orthorhombic TiSO5 in Pnma, No. 62 / PBEsol (remark: doubtful) / hole mass (harmonic mean over directions): 1.541 m_e